Simulation summary

* RbCa(CO3)2 (space group C2/c): HSE calculated band gap in one spin channel 7.61 eV
* NaAgCrBr6 (space group P312): HSE calculated band gap in one spin channel 4.19 eV
* Ag3MoI2Cl6 (space group C2/m): HSE calculated band gap in one spin channel 1.82 eV
* Li3Mg2PdO6 (space group C2/m): HSE calculated band gap in one spin channel 3.79 eV